1. La$_5$AgIn$_4$ (P4/mmm): DFT-r2SCAN formation energy per atom -0.6 eV per atom
2. Ba$_2$SrCaP$_2$O (Immm): DFT-r2SCAN formation energy per atom -1.8 eV per atom
3. CdNbVO6 (Amm2): DFT-PBEsol formation energy per atom -2.2 eV per atom
4. Bi2OS2 (C2/m), sheet, 1 layer: SevenNet-l3i5+D3(BJ) (machine-learned potential) formation energy per atom -0.6 eV per atom
5. K$_2$Na$_2$PbO$_4$ (C2/m): SevenNet-l3i5 (machine-learned potential) formation energy per atom -1.3 eV per atom
6. Ba2Ir3O9 (I23): vdW-DF (remark: doubtful: it includes the strain energy of another functional's geometry) formation energy per atom -1.7 eV per atom
7. MgCd$_4$Se$_2$Te$_3$ (R3m): DFT-PBEsol formation energy per atom -0.5 eV per atom
8. Hf$_3$TiS$_2$Se$_6$ (C2/m), 2D form, 1 layer: r2SCAN+D3(BJ) formation energy per atom -1.5 eV per atom
9. Sc2AsTe (P63/mmc): DFT-PBEsol formation energy per atom -1.4 eV per atom
10. Sr4Zn2Sb3P (Cm): MACE-MPA-0 (machine-learned potential) formation energy per atom -0.8 eV per atom
11. MgCd2ZnTeS3 (Cm): DFT-r2SCAN formation energy per atom -0.9 eV per atom
12. MgPt$_4$Pd$_4$ (I4/mmm): BLYP (remark: doubtful: it includes the strain energy of another functional's geometry) formation energy per atom -0.2 eV per atom
13. BaSr$_3$Zr$_2$S$_4$Te$_4$ (Amm2): DFT-r2SCAN formation energy per atom -1.9 eV per atom
14. MgSn3PbSe5 (Cm): SevenNet-l3i5 (machine-learned potential) formation energy per atom -0.6 eV per atom
15. Mg$_2$Y$_3$ (P4/mmm): DFT-PBEsol formation energy per atom -0.1 eV per atom
16. Zn$_3$AlGa$_4$ (R$\bar{3}$m): DFT-PBEsol formation energy per atom 0.0 eV per atom
17. Nb2Ir2GaSb (I-42d): MACE-MPA-0+D3(BJ) (machine-learned potential) formation energy per atom -0.4 eV per atom
18. Ba$_5$Zn$_6$ (P$\bar{6}$m2): r2SCAN-L (remark: doubtful: it includes the strain energy of another functional's geometry) formation energy per atom -0.2 eV per atom
19. Zr$_4$Ti$_4$Cu$_3$Ag (I4mm): PET-OMat-S (machine-learned potential) formation energy per atom -0.1 eV per atom
20. BaPdAgZn (R3m): OFR2 (remark: doubtful: it includes the strain energy of another functional's geometry) formation energy per atom -0.4 eV per atom
21. NbCoNiAl (F$\bar{4}$3m): TM (remark: doubtful: it includes the strain energy of another functional's geometry) formation energy per atom -0.4 eV per atom
22. CrCo$_3$Rh$_5$ (Imm2): DFT-PBEsol (remark: doubtful) formation energy per atom 0.0 eV per atom
23. MgNi5 (Cmmm): DFT-r2SCAN formation energy per atom 0.0 eV per atom
24. SrMgAg$_2$Zn$_2$ (P$\bar{3}$m1): OFR2 (remark: doubtful: it includes the strain energy of another functional's geometry) formation energy per atom -0.2 eV per atom